DFT results

formula	system	method	remark	passivation reaction energy (negative if exothermic) exchanging atoms with N2 molecules and graphite (Fermi level at mid-gap of 4H-SiC) [eV]
Si vacancy with 2 N in place of 2 C beside it near the interface of nitrided SiO2 on the polar faces of 4H-SiC	3.2 Å into the 4H-SiC from interface 1, the Si face, (0001), of 4H-SiC against nitrided SiO2	HSE06	one site in one model; the defect moves or rebonds away from this site; its rebonding leaves an atom further out short of a bond; not checked against measurements	-5.23